{"formula": "Ga1 Hf4 N2 Pb1 Tl1", "sg": "P3m1, trigonal", "xc": "r2SCAN", "formation energy per atom [eV/atom]": -0.89}
{"formula": "CoGe2O6", "sg": "P42/mnm", "xc": "r2SCAN", "formation energy per atom [eV/atom]": -1.55}
{"formula": "Cu3Pa7O19", "sg": "P63/m", "xc": "r2SCAN", "formation energy per atom [eV/atom]": -3.29}
{"formula": "Rh2SnAs", "sg": "P21/c", "xc": "r²SCAN+rVV10", "formation energy per atom [eV/atom]": -0.60}